Simulation summary

NbCsSeBr4 (space group C2) by DFT-r2SCAN => energy of formation -1.3 eV/atom
LaAuAl4Ge2 (space group R-3m) by DFT-r2SCAN => volume 21 Å³/atom
Y2In (space group P63/mmc) by time-dependent LDA => main peak of electron energy loss by TDDFT 12.6 eV
BiOI (space group C2/m) by r2SCAN+D4 => density 7.12 g/cm³, energy above competing phases 108 meV/atom; vs experiment: BiOI (P4/nmm): density 7.92 g/cm³
RhPoBr (space group C2/m) by r2SCAN+rVV10 => volume 26 Å³/atom
LiMn2CuAs2 (space group P42/nmc) by DFT-r2SCAN => largest atomic moment 3.96 μB, magnetisation 0.00 T, lead of parallel spins over the best other order -409 meV per magnetic atom
Sc3N2S (space group P6_3/mmc) by DFT-r2SCAN => calculated band gap 0.0 eV
YbBe2Si2 (space group C2/m) by DFT-r2SCAN => phonon-limited resistivity at 300 K 20 μΩ cm